With r2SCAN, we obtain for hafnium nitride in Fm-3m ([110] tensile deformation with full transverse and shear relaxation) (remark: past the first instability in r2SCAN) a Hf-N bond length (most elongated bond of this type) under a tensile strain of 35% of 2.632 Å, a Hf-N bond length (most elongated bond of this type) under a tensile strain of 37.5% of 2.666 Å, a Hf-N bond length (most elongated bond of this type) under a tensile strain of 40% of 2.702 Å, a Hf-N bond length (most elongated bond of this type) under a tensile strain of 42.5% of 2.737 Å and a Hf-N bond length (most elongated bond of this type) under a tensile strain of 45% of 2.774 Å.